Crystal, Space group, Case, Theory, Remark, Result
B1 PbSe, -, F(i) center, r2SCAN+rVV10, -, Bader charge on F for defect charge state q = -1 -0.82 e
2H-MoTe2, -, F(Te) center, r2SCAN+rVV10, -, Bader charge on F for defect charge state q = +1 -0.74 e; Bader charge on F for defect charge state q = 0 -0.75 e
Aurivillius-phase SrBi2Ta2O9, Cmc21, interstitial F, r²SCAN, the guest may have taken a host atom's site, Bader charge on F for defect charge state q = +4 -0.78 e; Bader charge on F for defect charge state q = +3 -0.78 e; Bader charge on F for defect charge state q = +1 -0.82 e